Crystal; System; Theory; Remark; n-type Schottky barrier with polarisation pointing away from the interface [eV]; Electron barrier height for polarization directed toward the interface [eV]; EF − EV at the interface that the polarisation points away from [eV]; Schottky barrier for holes ΦBp (P toward the contact) [eV]
short-circuited Ru(0001)/Hf₀.₅Zr₀.₅O₂(111)/Ru(0001) capacitor with a polar Pca2_1 film; 6 cation planes thick, ordered alloy, hcp Ru strained to fit the film, abrupt single-domain model, polarization counted from cubic fluorite, with La in place of all the outermost cations and 1/2 O removed for each outermost cation at its top interface, polarized toward the top interface; PBEsol with a finer k-mesh on r²SCAN+rVV10 geometries; the same calculation in HSE06 missed its lab check; 1.50; 1.94; 2.44; 2.01
short-circuited W(110)/Hf₀.₅Zr₀.₅O₂(001)/W(110) capacitor with a polar Pca2_1 film; 8 cation planes thick, ordered alloy, bcc W strained to fit the film, abrupt single-domain model, polarization counted from cubic fluorite, with Nb in place of all the outermost cations and 1/2 O added for each outermost cation at its top interface, polarized away from the top interface; LDA on r²SCAN+rVV10 geometries; the same calculation in HSE06 missed its lab check; 1.45; 1.57; 2.56; 2.44
a shorted capacitor of tetragonal (P4mm) BaTiO3 (001) between SrO-ended SrRuO3(001) electrodes; 17 cation planes thick, ending in TiO2, at -2% biaxial strain, cubic perovskite SrRuO3 strained to fit the film, abrupt single-domain model; RPBE on r²SCAN+rVV10 geometries; "the same calculation in HSE06 missed its lab check; sensitive to spin; a band edge is near the Fermi level in r2SCAN+rVV10, so carriers may spill into the film"; 1.13; -0.01; 0.81; 1.94
short-circuited Mo(110)/Hf₀.₅Zr₀.₅O₂(001)/Mo(110) capacitor with a polar Pca2_1 film; film thickness 8 cation layers, ordered cations, bcc Mo constrained to the film's in-plane lattice, abrupt junctions, one domain, P vs. cubic fluorite, top interface fully Y-substituted in its last cation plane and deficient by 1/2 O per cation of that plane, P towards the substituted interface; PBEsol with a finer k-mesh on r²SCAN+rVV10 geometries; the same calculation in HSE06 missed its lab check; 1.27; 0.71; 2.74; 3.30
a shorted capacitor of tetragonal (P4mm) PbTiO3 (001) between SrO-ended SrRuO3(001) electrodes; 17 cation planes thick, ending in TiO2, cubic perovskite SrRuO3 strained to fit the film, abrupt single-domain model, with Al in place of all the outermost cations at its top interface, polarized toward the top interface; PBEsol on r²SCAN+rVV10 geometries; "the same calculation in HSE06 missed its lab check; carriers spilled into the film in r2SCAN+rVV10, so barriers and fields reflect a pinned band edge, not the interface"; 1.68; 0.75; -0.02; 0.91
short-circuited Pt(001)/PbTiO₃(001)/Pt(001) capacitor with a tetragonal P4mm film; 17 cation planes thick, ending in TiO2, fcc Pt strained to fit the film, abrupt single-domain model, with Zr in place of all the outermost cations at its top interface, polarized away from the top interface; LDA on r²SCAN+rVV10 geometries; the same calculation in HSE06 missed its lab check; 0.35; 0.30; 1.29; 1.34